{"formula": "reactant complex of the gas-phase abstraction Al(CH3CH(CH3)O)(CH3)2 + NH2 → Al(CH3CH(CH2)O)(CH3)2 + NH3", "case": "in the doublet electronic state", "xc": "r2SCAN-D4//ωB97X-D3(BJ)", "remark": "not checked against measurements", "H_rel (298 K, separated reactants as zero) [kJ/mol]": -131.7}
{"formula": "amorphous In-Ga-Zn oxide (In:Ga:Zn = 5:1:6)", "case": "O atom (bonded to 1 In and 3 Zn; 3.10 Å from the defect) at an O vacancy (charge +2; the missing O was bonded to 2 In and 2 Zn; nearest metals In at 2.2 Å, Zn at 2.5 Å, Zn at 2.5 Å, Zn at 2.9 Å and Zn at 3.2 Å)", "xc": "LAK on r2SCAN geometries", "remark": "such values missed their lab check; a learned potential made the glass; includes a lasting rearrangement of the glass", "C_Q(¹⁷O) [MHz]": -1.83}
{"formula": "a free-standing (001) film of 4 cation layers cut from α-PbO2-type (Pbcn) SnO2", "case": "indexed on a 4.7 × 5.7 × 5.2 Å cell, bare", "xc": "r2SCAN+rVV10", "remark": "not checked against measurements; it may have no barrier to the lower form; only metastable", "effective coordination number (ECoN) of cation layer 1, counted from the surface (average of the two surfaces)": 4.8, "effective coordination number (ECoN) of cation layer 2, counted from the surface (average of the two surfaces)": 5.9}
{"formula": "Si2N2O", "sg": "Cmc2_1, #36", "case": "substitutional Sc on the Si site (Sc_Si), charge 0, spin 1/2, about C1 symmetry, nucleus: Si with 1 O at 1.61 Å and 3 N at 1.71 to 1.75 Å, 1.75 Å from the atom with the most spin", "xc": "HSE06", "remark": "the isotropic part lacks core polarization", "²⁹Si HFC Axx (principal value of smallest magnitude) [MHz]": 26.8, "intermediate-magnitude principal value of the ²⁹Si hyperfine tensor [MHz]": 27.0, "²⁹Si HF tensor principal value Aii (largest in magnitude) [MHz]": 27.5}
{"formula": "the reaction cyclo[C(CH2CH3)(SiI)CHCHCHCH]* → (EtCp)* + SiI* on Co/Si-terminated CoSi2(110)", "xc": "RPBE//rev-vdW-DF2", "remark": "not checked against measurements", "ΔE of reaction with adsorbates at infinite separation [eV]": -0.63}
{"formula": "wurtzite ZnO with Y on 4.17% of the cation sites and compensating vacancies on 2.08% of the cation sites", "case": "stress-free, one quasi-random Zn45Y2O48 cell", "xc": "PBEsol", "remark": "the same calculation in HSE06 missed its lab check", "calculated band gap Eg (counting any defect levels) [eV]": 0.8}
{"formula": "a free-standing (101) film of 6 cation layers cut from anatase (I41/amd) TiO2", "case": "2×1 cell, bare, doped with 2 Dy for Ti and 1 O vacancy per 39 Å² cell, dopants in the outermost cation layer", "xc": "r2SCAN+rVV10", "remark": "not checked against measurements", "layer-resolved mean bond-vector change on doping, cation layer 1 from the dopant side [Å]": 0.86, "layer-resolved mean bond-vector change on doping, cation layer 2 from the dopant side [Å]": 0.16, "layer-resolved mean bond-vector change on doping, cation layer 3 from the dopant side [Å]": 0.06, "layer-resolved mean bond-vector change on doping, cation layer 4 from the dopant side [Å]": 0.03, "layer-resolved mean bond-vector change on doping, cation layer 5 from the dopant side [Å]": 0.01, "layer-resolved mean bond-vector change on doping, cation layer 6 from the dopant side [Å]": 0.01}
{"formula": "HfZrO4", "sg": "Pc", "case": "Y on Zr's site next to interstitial H, net spin 1 μB at charge -1 and 0 μB at charge -2, in a metastable form at charge -2", "xc": "HISS", "remark": "one charge is never the lowest (negative U); this method missed its lab check", "transition level ε(1−/2−) measured from the VBM [eV]": 3.50, "transition level ε(1−/2−) measured down from the CBM [eV]": 2.99}
{"formula": "Ir(CH3NC(CH3)NCH2)(CO)2 adsorbed on Ir(111) precovered with 6.2 CN per nm²", "case": "in-plane cell area 1.61 nm²", "xc": "r2SCAN+rVV10//rev-vdW-DF2", "remark": "the same calculation in rev-vdW-DF2 missed its lab check on clean surfaces; the layer rearranges into a higher form than its reference, and a lower one may exist; the search may have missed a lower arrangement of the layer", "E_form (ref. Ir(s), CH4(g), NH3(g), H2O(g), H2(g)) [eV]": 7.64}
{"formula": "α-Al2O3", "case": "vacancy–N complex (Va_O–N_O), N↑ − N↓ equivalent to 1 μB at q = +2 and 0 μB at q = +1, higher-lying local minimum at q = +1", "xc": "DD-r2SCAN", "remark": "such values missed their lab check", "vertical optical emission energy, conduction band to defect, charge +2 before capture [eV]": 5.28, "vertical optical transition energy for electron ionization at q = +1 [eV]": 8.61, "vertical emission energy for radiative hole capture at charge state +1 [eV]": 1.54, "vertical photoionisation energy for hole release from charge state +2 [eV]": 4.87}
{"formula": "product complex of the gas-phase protolysis Cu(P(CH3)3)Cp + N2H4 → Cu(P(CH3)3)(NH2NH) + CpH", "case": "calculated as a singlet", "xc": "r2SCAN-D4//ωB97X-D3(BJ)", "remark": "not checked against measurements", "H_rel (298 K, separated reactants as zero) [kJ/mol]": 46.2}
{"formula": "hydroxylated m-HfO2(001) surface with 7.6 nm⁻² of bridging OH", "case": "reaction O-H* + O-AlMe2* → (O)2AlMe* + CH4 (later ligand exchange; following O-H* + AlMe3 → O-AlMe2* + CH4; the grafted Al is bonded to two O and one OH of the surface), in-plane supercell area of 1.06 nm²", "xc": "r2SCAN+rVV10", "remark": "not checked against measurements", "ΔE_rxn to the separated products at the best site found [eV]": -0.85}
{"formula": "charge-compensated Sc-doped HfO2, space group Pbcn (No. 60), 6.25% cation-site doping, 1.56% of O sites vacant", "case": "in-plane cell vectors of the polar phase's (001) plane scaled by 0% biaxial strain, own orientation of lowest energy, one special quasi-random Hf30Sc2O63 cell", "xc": "r2SCAN+rVV10", "remark": "not checked against measurements", "calculated band gap Eg (counting any defect levels) [eV]": 4.2}
{"formula": "ScF3(100) surface at a six-coordinate site", "case": "reaction ScBr2* + F* + SiBr4(g) → ScBr3* + SiFBr3(g) at a top Sc atom (originally bonded to 6 F), surface area of 1.62 nm² per cell", "xc": "ωB97M-V//r2SCAN+rVV10", "remark": "not checked against measurements; a state may be metastable", "energy change on ligand uptake [eV]": 0.13}
{"formula": "amorphous In-Ga oxide (In:Ga = 1:5)", "case": "O atom (bonded to 1 In and 2 Ga at 1.88 to 2.14 Å), defect-free, quenched sample 8", "xc": "HSE06 on r2SCAN geometries", "remark": "such values missed their lab check; a learned potential made the glass", "C_Q(¹⁷O) [MHz]": 5.65}
{"formula": "diamond cubic Si", "sg": "Fd-3m", "case": "Te on Si's site, neutral", "xc": "r2SCAN + T-matrix and Boltzmann transport", "remark": "this method missed its lab check; rough, as its electronic state depends on the k-points; sensitive to a small gap between the defect's levels", "κ_lat(300 K) at a defect concentration of 1×10¹⁷ cm⁻³ [W m⁻¹ K⁻¹]": 163, "lattice thermal conductivity at 300 K for a defect concentration of 1 × 10¹⁸ cm⁻³ [W m⁻¹ K⁻¹]": 154, "lattice heat conductivity for 1 × 10¹⁹ defects per cubic centimeter at 300 K [W m⁻¹ K⁻¹]": 120, "κph (T = 300 K, N_def = 1 × 10²⁰ cm⁻³) [W m⁻¹ K⁻¹]": 56.9}
{"formula": "the gas-phase dissociative ionization e⁻ + Fe(CO)3(NCMe) → Fe(CO)2(NCMe)⁺ (rearranged) + CO + 2 e⁻", "case": "NCMe: acetonitrile", "xc": "ωB97M-V//ωB97X-D3(BJ)", "remark": "not checked against measurements; far from the other functionals", "thermochemical threshold at 0 K [eV]": 6.75}
{"formula": "supported Mn_2 cluster on bare GaAs(110)", "case": "lowest-energy flat-lying configuration", "xc": "r2SCAN+rVV10", "minimum Mn–Mn distance within the cluster [Å]": 2.73, "shortest interatomic distance to Ga in the surface [Å]": 2.50, "net Bader charge of the cluster [e]": 1.16, "net spin magnetization of the cluster by Hirshfeld partitioning [μ_B]": 0.3, "E_adh (vs. isolated cluster at its as-adsorbed geometry, positive if bound) [eV]": 4.11}
{"formula": "the reaction Hf(N(CH3)2)3Cp(NH)* + H* → Hf(N(CH3)2)2Cp(NH)* + HN(CH3)2* on Hf/N-terminated HfN(100)", "xc": "optB88-vdW//rev-vdW-DF2", "remark": "this method puts whole depositions too far uphill", "ΔE of reaction with adsorbates at infinite separation [eV]": 0.25}
{"formula": "4H-SiC", "case": "Ti–S complex (Ti_Si–S_C), energetically preferred configuration in each charge state", "xc": "HSE06", "remark": "not checked against measurements", "lowest eigenvalue of the elastic dipole tensor in charge state +2, with the Fermi level at the VBM (positive for lattice expansion) [eV]": 1.8, "intermediate principal value of the elastic dipole tensor (positive = expansive) for charge state +2, Fermi level at the VBM [eV]": 27.8, "largest principal value of the elastic dipole tensor in charge state +2 with the Fermi level at the VBM (positive for lattice expansion) [eV]": 27.8}
{"formula": "Al2MgO4 spinel", "sg": "Fd-3m, #227", "case": "substitutional Pd on the Mg site (Pd_Mg)", "xc": "DD-RSH-CAM", "free-to-bound emission linewidth at 300 K (hole capture in charge state -1) [eV]": 0.76}
{"formula": "Ti3SiC2", "sg": "P6_3/mmc, #194", "case": "K diffusion via vacancies, Si-site substitutional–vacancy pair, vacancy also on the Si site", "xc": "r2SCAN", "QTAIM (Bader) net atomic charge of K at the saddle point [e]": 0.45, "K magnetic moment at the saddle point [μ_B]": 0.04, "saddle-point relaxation volume [Å3]": 14.3, "shortest K-Ti interatomic distance at the saddle point [Å]": 2.77, "shortest K-Si interatomic distance at the saddle point [Å]": 3.05, "shortest K-C interatomic distance at the saddle point [Å]": 3.51}
{"formula": "AlN(0001) under H coverage", "case": "reaction N2H4(g) + H* → N2H3* + H2(g) (exchange with a surface group; the molecule's H atom bonds to the surface group's H atom, and the rest of the molecule stays on the surface) at a surface Al atom, H on 75% of the outermost-layer atoms, 1.00 nm² cell", "xc": "r2SCAN+rVV10", "remark": "includes a rearrangement of the surface", "ZPE(adsorbed pre-reaction complex) − ZPE(separated reactants) [eV]": 0.13}
{"formula": "amorphous SiO2 with 4.1 F per nm²", "case": "etch step (*O)SiF3 + Cl(g) → *O• + SiClF3(g) (Cl• breaking the last Si-O back bond, from the Si side; once the site has reacted with 1 HF), at a site where one Si atom starts bonded to F at 1.56, F at 1.56, F at 1.57, O at 1.60 Å, 1.45 nm² cell", "xc": "HSE06-D3(BJ)//r2SCAN+rVV10", "remark": "not checked against measurements; one patch of a glass that a learned potential made; one site of one small amorphous model; the surface is metastable, as it has a lower form", "E_des(product) [eV]": 0.41}